Calculated properties

* vacant N site near the interface of Si₃N₄ on both polar faces of GaN, 3.7 Å into the amorphous Si3N4 from interface 2, the N face, (000-1), of GaN against Si3N4, at a site bonded to 3 Si: HSE06 (remark: one site in one model; includes a wider rearrangement of the stack; the carrier is trapped on other atoms nearby; not converged with the cell's size; this method missed its lab check) effective U for charge state +1 0.21 eV, effective U for charge state 0 0.37 eV